Calculated properties

LC-ωPBE-D3(BJ)/SMD//B3LYP-D4 gives the aqueous reaction HF + [Si(OH)3(OAl(OH)3)]⁻ → SiF(OH)3 + [Al(OH)4]⁻ (undissociated molecules at 1 mol/L in pure water, no explicit solvent) (remark: checked against only a few measurements; the continuum hydrates HF too weakly; continuum solvation is poor at so high a charge) a Gibbs free energy change for the reaction at 25 °C of -8.1 kJ/mol.